Computed values

ScZrSe [P4/nmm]
functional: PBEsol
DOS within ~0.2 eV of EF: 0.850 states/eV per atom
G_VRH: 45.16 GPa
Hill Young's modulus EH: 115.8 GPa
elastic stiffness c11: 131.7 GPa
elastic stiffness c12: 80.94 GPa
elastic stiffness c13: 50.03 GPa